Li3NpS3 (space group R-3) was studied in DFT (r2SCAN), where its cell volume per atom equals 20.4 Å³ per atom. Within DFT (r2SCAN), Ca2LaAu3 (space group P4/mmm) is found to have an interband ε2 at 3 eV of 5.9 and an interband ε2 at 5 eV of 6.5.